Computed values

Calculations on a surface Ni atom (bonded to H and 5 Si, and to Si of the adsorbate; 0.2 Å above the adsorbate-free surface's top heavy atom) beside intact adsorbed SiH3(NiPr2) on bare NiSi(010), in the setting Pnma, whose b is the shortest axis (coverage 0.89 per nm²) with RPBE ΔSCF on r2SCAN+rVV10 geometries (remark: its lab check passed, but had no case like this; the thin slab distorts; the surface is metastable, as it has a lower form) yield a ΔBE(Ni 2p3/2) vs. the substrate peak of -0.46 eV.